First-principles data

Calculations on N (CN = 3) neighboring Si in a polar HfO2 host with Δμ(O) set to −1.8 eV with hybrid DFT (HSE06) yield a relaxation energy for the first trapped electron of 1.68 eV, an optical trap depth of the first electron of 2.54 eV and a U_eff of 0.425 eV.